Computed values

Crystal  Space group  Method  Result
rhombohedral Sr2P  R-3m, rhombohedral  r2SCAN+rVV10  asymmetry parameter of the electric field gradient at Sr 0.00; asymmetry parameter of the electric field gradient at P 0.00
La5Al2As  I4/mcm  r²SCAN  asymmetry parameter of the electric field gradient at Al 0.13